Within r2SCAN shifted to the HSE06 gap, monoclinic Ba2EuNbO6 (C2/c, monoclinic) is found to have a long-wavelength limit of the optical refractive index n∞ of 1.97, a high-frequency dielectric constant ε∞ of 3.89, a n(589 nm) of 2.01, an optical birefringence (λ → ∞) of 0.011, a birefringence at 589 nm of 0.012 and a V-number of 34. monoclinic RbNbO(P2O7) (P21/c, monoclinic) was studied in r2SCAN shifted to the HSE06 gap, where its long-wavelength limit of the optical refractive index n∞ equals 1.66, its high-frequency dielectric constant ε∞ equals 2.76, its n(589 nm) equals 1.68, its optical birefringence (λ → ∞) equals 0.054, its birefringence at 589 nm equals 0.055 and its V-number equals 41. Within r2SCAN+rVV10 shifted to the HSE06 gap, triclinic C8H9BrF3NO (P1, triclinic) is found to have a long-wavelength limit of the optical refractive index n∞ of 1.65, a high-frequency dielectric constant ε∞ of 2.71, a n(589 nm) of 1.67, an optical birefringence (λ → ∞) of 0.129, a birefringence at 589 nm of 0.145 and a V-number of 40. triclinic C14H18CoN12O8 (P-1, triclinic) was studied in r2SCAN+rVV10 shifted to the HSE06 gap, where its long-wavelength limit of the optical refractive index n∞ equals 1.69, its high-frequency dielectric constant ε∞ equals 2.85, its n(589 nm) equals 1.73, its optical birefringence (λ → ∞) equals 0.356, its birefringence at 589 nm equals 0.394 and its V-number equals 22. SrRhAsO6 (P312) was studied in r2SCAN shifted to the HSE06 gap, where its long-wavelength limit of the optical refractive index n∞ equals 2.51, its high-frequency dielectric constant ε∞ equals 6.31, its n(589 nm) equals 1.81, its optical birefringence (λ → ∞) equals 0.577, its birefringence at 589 nm equals 0.828 and its absorption threshold for vertical transitions at α = 1 μm⁻¹ equals 1.48 eV. tetragonal Rb2YbI4 (I4/mmm, tetragonal) was studied in r2SCAN shifted to the HSE06 gap + spin-orbit coupling, where its long-wavelength limit of the optical refractive index n∞ equals 1.74, its high-frequency dielectric constant ε∞ equals 3.04, its n(589 nm) equals 1.81, its optical birefringence (λ → ∞) equals 0.035, its birefringence at 589 nm equals 0.070 and its absorption threshold for vertical transitions at α = 1 μm⁻¹ equals 2.57 eV. cubic NaBi2Sb3O11 (Pn-3, cubic) was studied in r2SCAN shifted to the HSE06 gap, where its long-wavelength limit of the optical refractive index n∞ equals 2.06, its high-frequency dielectric constant ε∞ equals 4.25, its n(589 nm) equals 2.11, its V-number equals 30, its absorption threshold for vertical transitions at α = 1 μm⁻¹ equals 4.48 eV and its theoretical absorption threshold measured from the band-gap energy equals 0.26 eV. monoclinic Na3NiIn2O6 (C2/m, monoclinic) was studied in r2SCAN+U shifted to the HSE06 gap, where its long-wavelength limit of the optical refractive index n∞ equals 2.02, its high-frequency dielectric constant ε∞ equals 4.10, its n(589 nm) equals 2.20, its optical birefringence (λ → ∞) equals 0.275, its birefringence at 589 nm equals 0.435 and its absorption threshold for vertical transitions at α = 1 μm⁻¹ equals 2.20 eV. Within r2SCAN shifted to the HSE06 gap, trigonal NaMg2CoH8 (P-3m1, trigonal) is found to have a long-wavelength limit of the optical refractive index n∞ of 1.85, a high-frequency dielectric constant ε∞ of 3.41, a n(589 nm) of 1.90, an optical birefringence (λ → ∞) of 0.075, a birefringence at 589 nm of 0.080 and a V-number of 23. Within r2SCAN shifted to the HSE06 gap, monoclinic LiAgIrF6 (C2/c, monoclinic) is found to have a long-wavelength limit of the optical refractive index n∞ of 1.91, a high-frequency dielectric constant ε∞ of 3.64, a n(589 nm) of 1.64, an optical birefringence (λ → ∞) of 0.361, a birefringence at 589 nm of 0.153 and an absorption threshold for vertical transitions at α = 1 μm⁻¹ of 1.66 eV. Within r2SCAN+rVV10 shifted to the HSE06 gap, rhombohedral Rb3Bi3SnS8 (R-3m, rhombohedral) is found to have a long-wavelength limit of the optical refractive index n∞ of 2.57, a high-frequency dielectric constant ε∞ of 6.60, a n(589 nm) of 2.80, an optical birefringence (λ → ∞) of 0.252, a birefringence at 589 nm of 0.360 and an absorption threshold for vertical transitions at α = 1 μm⁻¹ of 2.53 eV. rhombohedral RbRa2AtO6 (R-3, rhombohedral) was studied in r2SCAN shifted to the HSE06 gap, where its long-wavelength limit of the optical refractive index n∞ equals 1.89, its high-frequency dielectric constant ε∞ equals 3.59, its n(589 nm) equals 1.94, its optical birefringence (λ → ∞) equals 0.010, its birefringence at 589 nm equals 0.012 and its V-number equals 25. Within r2SCAN+rVV10 shifted to the HSE06 gap, C34H42Cl2N2 (P-1) is found to have a long-wavelength limit of the optical refractive index n∞ of 1.70, a high-frequency dielectric constant ε∞ of 2.90, a n(589 nm) of 1.73, an optical birefringence (λ → ∞) of 0.183, a birefringence at 589 nm of 0.206 and a V-number of 37. triclinic C18H18Eu2N2O22 (P-1, triclinic) was studied in r2SCAN+rVV10 shifted to the HSE06 gap, where its long-wavelength limit of the optical refractive index n∞ equals 1.68, its high-frequency dielectric constant ε∞ equals 2.82, its n(589 nm) equals 1.72, its optical birefringence (λ → ∞) equals 0.206, its birefringence at 589 nm equals 0.219 and its V-number equals 15. Within r2SCAN shifted to the HSE06 gap, hexagonal ZrV4S8 (P63/mmc, hexagonal) is found to have a long-wavelength limit of the optical refractive index n∞ of 3.93, a high-frequency dielectric constant ε∞ of 15.4, a n(589 nm) of 3.82, an optical birefringence (λ → ∞) of 0.650, a birefringence at 589 nm of 0.799 and an absorption threshold for vertical transitions at α = 1 μm⁻¹ of 1.08 eV. Within r2SCAN+U shifted to the HSE06 gap, monoclinic Mo4O4(PO4)5 (Cc, monoclinic) is found to have a long-wavelength limit of the optical refractive index n∞ of 1.98, a high-frequency dielectric constant ε∞ of 3.92, a n(589 nm) of 2.07, an optical birefringence (λ → ∞) of 0.056, a birefringence at 589 nm of 0.132 and an absorption threshold for vertical transitions at α = 1 μm⁻¹ of 1.44 eV. Within r2SCAN shifted to the HSE06 gap, Li2B4O7 (I41cd) is found to have a long-wavelength limit of the optical refractive index n∞ of 1.57, a high-frequency dielectric constant ε∞ of 2.47, a n(589 nm) of 1.58, an optical birefringence (λ → ∞) of 0.041, a birefringence at 589 nm of 0.042 and a V-number of 90. In experiments on it, the refractive index is 1.5422 (at 1100 nm, along c, 293 K) and the size of the birefringence is 0.055 (at 1014 nm). Within r2SCAN shifted to the HSE06 gap + spin-orbit coupling, monoclinic BiGa2AlO6 (C2/c, monoclinic) is found to have a long-wavelength limit of the optical refractive index n∞ of 1.96, a high-frequency dielectric constant ε∞ of 3.82, a n(589 nm) of 2.01, an optical birefringence (λ → ∞) of 0.089, a birefringence at 589 nm of 0.096 and a V-number of 22. trigonal Na3Al(BO3)2 (P-3m1, trigonal) was studied in r2SCAN shifted to the HSE06 gap, where its long-wavelength limit of the optical refractive index n∞ equals 1.56, its high-frequency dielectric constant ε∞ equals 2.44, its n(589 nm) equals 1.57, its optical birefringence (λ → ∞) equals 0.030, its birefringence at 589 nm equals 0.031 and its V-number equals 66. Within r2SCAN shifted to the HSE06 gap, trigonal MgSiTeO6 (P-31c, trigonal) is found to have a long-wavelength limit of the optical refractive index n∞ of 1.80, a high-frequency dielectric constant ε∞ of 3.25, a n(589 nm) of 1.82, an optical birefringence (λ → ∞) of 0.101, a birefringence at 589 nm of 0.107 and a V-number of 57. Sr2CrSbO6 (C2/m) was studied in r2SCAN+U shifted to the HSE06 gap, where its long-wavelength limit of the optical refractive index n∞ equals 1.97, its high-frequency dielectric constant ε∞ equals 3.86, its n(589 nm) equals 2.00, its optical birefringence (λ → ∞) equals 0.014, its birefringence at 589 nm equals 0.015 and its V-number equals 36. rhombohedral Na3Ag(NO3)4 (R32, rhombohedral) was studied in r2SCAN shifted to the HSE06 gap, where its long-wavelength limit of the optical refractive index n∞ equals 1.62, its high-frequency dielectric constant ε∞ equals 2.61, its n(589 nm) equals 1.64, its optical birefringence (λ → ∞) equals 0.314, its birefringence at 589 nm equals 0.339 and its V-number equals 33. rhombohedral Li3Sc3SiS8 (R-3m, rhombohedral) was studied in r2SCAN shifted to the HSE06 gap, where its long-wavelength limit of the optical refractive index n∞ equals 2.48, its high-frequency dielectric constant ε∞ equals 6.16, its n(589 nm) equals 2.64, its optical birefringence (λ → ∞) equals 0.213, its birefringence at 589 nm equals 0.285 and its absorption threshold for vertical transitions at α = 1 μm⁻¹ equals 2.78 eV. orthorhombic Rb2MnTiS4 (Fddd, orthorhombic) was studied in r2SCAN+rVV10 shifted to the HSE06 gap, where its long-wavelength limit of the optical refractive index n∞ equals 2.06, its high-frequency dielectric constant ε∞ equals 4.26, its n(589 nm) equals 2.18, its optical birefringence (λ → ∞) equals 0.213, its birefringence at 589 nm equals 0.249 and its absorption threshold for vertical transitions at α = 1 μm⁻¹ equals 2.69 eV.